Computed values

compound	space group	case	functional	remark	defect–dislocation interaction energy at defect charge q = 0, with attraction counted as positive [eV]
silicon carbide (SiC)	P6₃mc	C_Si at an a-type edge threading dislocation, 4H stacking, [0001] line with b = 1/3⟨11-20⟩, glide on (11̄00), lowest-energy reconstruction found for the core, single defect per 10.1 Å length of dislocation	dielectric-dependent r2SCAN hybrid on r2SCAN geometries	the same calculation in r2SCAN missed its lab check in Si; the core shifts or is rebuilt, so it depends on the defects' spacing; may not be converged with the cell's size; a better reconstructed core would probably bind less	4.22